DFT results

According to r²SCAN, S at the Cl position in a sheet of V2Cl3Br3 (x_S = 16.7%) (remark: doubtful: the cells may differ in a second way, such as a distortion that only some of them made, so their differences needn't come from the stated change) has a change in area per atom of -4.375 %.
At the GGA-PBE level, P at the N position in a sheet of Y2BNBr2 (substituted fraction x = 1/4) (remark: doubtful) shows a change in area per atom of -1.484 %.
At the GGA-PBEsol level, S substituting for As (next to 2 Ge and 1 Si) in a sheet of Ge3Si3P4As2 (16.7% S) (remark: doubtful: the k-mesh, or the interpolation on it, may be too coarse) shows a change in area per atom of 0.040 %.